Compound	Method	Remark	Thermochemical onset at 0 K [eV]
the gas-phase ion-pair formation e⁻ + AlMe2(OSiMe3) → AlMe(OSiMe3)⁺ (rearranged) + CH3⁻ + e⁻	CCSD(T)//ωB97X-D3(BJ)	not checked against measurements	9.73
gas-phase dissociative ionization e⁻ + VHEt3 → VEt3⁺ (rearranged) + H + 2 e⁻	CCSD(T)//ωB97X-D3(BJ)	not checked against measurements; some of this molecule's thresholds have a large triples correction	8.40